r²SCAN gives vacancy-mediated Nb diffusion in Os (P63/mmc) (substitutional on the Os site, paired with V_Os) a q_Bader(Nb) at the transition state of 1.42 e, a magnetic moment of Nb at the transition state of 0 Bohr magnetons, a relaxation volume at the saddle point of 2.5 Å³ and a shortest Nb-Os interatomic distance at the saddle point of 2.67 angstrom.
r²SCAN predicts that vacancy-mediated Nb diffusion in Ti3SiC2 (P63/mmc) (substitutional on the Si site, paired with V_Si) has a Bader charge on Nb in the most stable configuration of -0.09 e, a Nb magnetic moment in the lowest-energy configuration of 0.08 Bohr magnetons, a ground-state relaxation volume of 5.5 Å³, a shortest Nb-Ti distance in the lowest-energy state of 2.70 angstrom and a shortest Nb-Si distance in the lowest-energy state of 2.86 angstrom.
r²SCAN predicts that a Nb–vacancy defect pair (Nb_W–Va_S) in 2H-WS2 (P63/mmc) (2H polytype, at the measured lattice, charge -1, atom: Nb with 5 S at 2.42 to 2.44 Å and 2 W at 3.05 Å, part of the defect) has a net Bader charge on Nb in the ground state of 1.49 e.
r²SCAN gives a Nb–O defect pair (Nb_Zr–O_i) in m-ZrO2 (charge -1, atom: Nb with 8 O at 1.94 to 2.48 Å, part of the defect) a net Bader charge on Nb in the ground state of 2.78 e.